{"formula": "silver gold oxide AgAuO2", "sg": "P-3m1, No. 164", "xc": "DFT-PBE", "remark": "doubtful: it includes the strain energy of another functional's geometry", "formation enthalpy [eV atom⁻¹]": 0.24}
{"formula": "scandium nitride ScN", "sg": "Fm-3m, No. 225", "case": "on the lattice of TiN", "xc": "SevenNet-l3i5 (machine-learned potential)", "G_Hill [GPa]": 214.6, "modulus of elasticity (Hill average) [GPa]": 550.6, "C11 [GPa]": 844.4, "C12 [GPa]": 212.4, "C44 [GPa]": 164.8, "Poisson's ratio (Voigt–Reuss–Hill average)": 0.283}
{"formula": "barium palladium germanide BaPd2Ge2", "sg": "I4/mmm, No. 139", "case": "at 8 GPa", "xc": "DFT (LDA)", "volume per atom [Å³ per atom]": 18.8}
{"formula": "TiVSi4", "sg": "Amm2", "xc": "WC", "electronic DOS in a window of about ±0.2 eV centered on the Fermi energy [states/eV per atom]": 0.490}
{"formula": "intermetallic Cu2NiSn", "sg": "Amm2, No. 38", "xc": "DFT-PBEsol", "lattice constant a [Å]": 4.252, "unit-cell parameter b [Å]": 5.430, "lattice parameter c [Å]": 9.213, "ρ [g cm⁻³]": 9.507, "mean distance to the closest neighbouring atom [Å]": 2.564, "distance from tin to the closest atom in its first coordination shell [Å]": 2.633}
{"formula": "tungsten chromium oxide WCr3O8", "sg": "Cmmm, No. 65", "case": "+0.8% biaxial strain in the (001) plane", "xc": "MACE-MPA-0 (machine-learned potential)", "volume per atom [Å³ per atom]": 10.9}
{"formula": "W3VS5Se3", "sg": "P3m1, No. 156", "xc": "DFT-PBEsol", "electronic DOS in a window of about ±0.4 eV centered on the Fermi energy [states/eV per atom]": 0.190, "spin polarisation in the vicinity of the Fermi level [%]": -9.40, "max. atomic spin moment ms [μ_B]": 0.848}
{"formula": "strontium zirconium tin oxide Sr2ZrSnO6", "sg": "Fm-3m, No. 225", "xc": "HSE06@PBE", "theoretical minimum vertical band gap [eV]": 5.959}
{"formula": "zirconium molybdenum oxide ZrMo2O8", "case": "two-dimensional crystal", "xc": "DFT-PBE", "electron affinity [eV]": 5.57}
{"formula": "niobium oxide Nb2O5", "sg": "I4/mmm, No. 139", "case": "at 2 GPa", "xc": "DFT-PBE", "theoretical band gap Eg [eV]": 1.09, "experiment": "Nb2O5 (U3O8 type) at ambient pressure: band gap = 3.3 eV"}
{"formula": "AlB3P4", "sg": "Imm2, No. 44", "xc": "r2SCAN+D3(BJ)", "electronic DOS in a window of about ±0.4 eV centered on the Fermi energy [states/eV per atom]": 0.159}
{"formula": "praseodymium tantalum oxide Pr2Ta2O9", "sg": "C2/m, No. 12", "xc": "DFT-PBEsol", "formation enthalpy [eV atom⁻¹]": -3.06}
{"formula": "lead hafnium titanium oxide Pb3HfTi2O9", "sg": "P4mm, No. 99", "xc": "MACE-MPA-0 (machine-learned potential)", "bulk elastic modulus [GPa]": 69}
{"formula": "strontium titanium ruthenium oxide Sr2TiRuO6", "sg": "P4/mbm, No. 127", "xc": "DFT-PBEsol", "electronic DOS in a window of about ±0.4 eV centered on the Fermi energy [states/eV per atom]": 0.418, "max. atomic spin moment ms [μ_B]": 0.000}
{"formula": "NaBiZr2O6", "sg": "R3", "case": "+2% biaxial strain in the (10-10) plane, other dimensions held", "xc": "DFT (r2SCAN)", "mean distance to the closest neighbouring atom [Å]": 2.124, "distance from zirconium to the closest atom in its first coordination shell [Å]": 2.020, "longest Zr bond length in the first coordination shell [Å]": 2.273}
{"formula": "GeBi2STe3", "case": "two-dimensional crystal", "xc": "DFT (LDA)", "mean distance to the closest neighbouring atom [Å]": 2.911, "out-of-plane distance between the outermost atoms [Å]": 10.54, "lattice constant a [Å]": 4.140, "average distance from the Bi site to its 6 nearest neighbors [Å]": 2.973}